First-principles data

crystal; case; functional; Bader partial charge on the tin atom [e]; Σq_Bader over the ligands [e]; displacement of the Sn atom toward the vacuum [Å]; smallest bond length linking the tin atom to the surface [Å]; residual coordination number of the Sn atom to the surface
SnF4(001); top Sn atom (originally bonded to 6 F) carrying 3 OH (the surface has 3 F fewer), 1.65 nm² cell; r²SCAN+rVV10; 2.77; -1.85; 0.13; 2.08; 1